Computed values

MnPd₂ (Immm)
functional: r²SCAN
calculated VBM–CBM gap: 0.00 eV

Zn₂InCr₃O₈ (C2)
functional: r²SCAN
mean atomic volume: 10.9 Å3/atom

ThNiPN (P4/nmm)
functional: r²SCAN
remark: metallic, and in good metals electrons carry most of the heat
Debye sound velocity: 2.76 km s⁻¹
maximum sound velocity over all directions: 5.38 km s⁻¹
minimum sound velocity over all directions: 2.16 km s⁻¹
longitudinal acoustic impedance of the polycrystalline aggregate: 39.7 MRayl
Cahill minimum thermal conductivity κ_min at 300 K: 0.77 W/m-K

MnO (Cmc21), transition: Néel
functional: r²SCAN+U fit to orders
paramagnetic Curie temperature θp by total-energy mapping of magnetic orders: -884 K
spin-wave bandwidth (total-energy mapping method): 75 meV
magnon velocity from energy mapping: 19.3 km s⁻¹
expt.: MnO (fcc, Fm-3m): Curie-Weiss temperature -610 K

CeTa₄B₅ (Cmmm)
functional: GGA-PBE
ρ_calc: 11.85 g/cm3
decomposition energy ΔEd (compound minus competing phases): 16 meV atom⁻¹
cohesion energy: 7.54 eV atom⁻¹
total density of states (TDOS) at EF: 0.37 per eV per atom

FeCrF6 (Fm-3m)
functional: r²SCAN+U
mean atomic volume: 14.1 Å3/atom

CoInO3 (R3c), no spin
functional: GGA-PBE
ρ_calc: 6.99 g/cm3
cohesion energy: 4.51 eV atom⁻¹

MnVCl5 (C2/m)
functional: r²SCANh
E_f: -1.74 eV atom⁻¹

CsN3 (R-3m)
functional: r²SCAN+rVV10
ρ_calc: 2.70 g/cm3
decomposition energy ΔEd (compound minus competing phases): 55 meV atom⁻¹
cohesion energy: 3.99 eV atom⁻¹
expt.: CsN3 (I4/mcm): density 3.5 g/cm³ (approximate)

cobaltous hydroxide (P3̄m1)
functional: HSE06
calculated VBM–CBM gap: 3.70 eV

RbPbBr3 (Pnma)
functional: HSE06 with spin-orbit coupling
offset of the lowest direct bandgap above the fundamental bandgap (HSE06 hybrid functional with spin–orbit interaction): 0.13 eV
HSE06 energy gap without minus with spin-orbit interaction: 0.50 eV

ThPa₂Hf₂P₅ (R3̄m)
functional: r²SCAN, at 300 K with vibrations
equilibrium volume at 300 K (r2SCAN + phonons): 20.99 Å3/atom